Calculations on a Zn atom (neighbours O at 1.91, 1.91, 1.97 and 2.39 Å; nearest metal Ga at 2.84 Å; 2.69 Å from the defect) at an O vacancy (charge +2; the missing O was bonded to 1 In, 1 Ga and 1 Zn; nearest metals In at 2.2 Å, Ga at 2.4 Å, Zn at 2.7 Å, Zn at 2.8 Å and In at 3.2 Å) in a-InGaZnO4 with LAK ΔSCF on r2SCAN geometries (remark: not checked against measurements; a learned potential made the glass; without the cell's charged background, about 0.2 eV higher per unit of positive charge) yield a Zn 2p binding energy relative to the average for zinc in the defect-free film of 0.74 eV.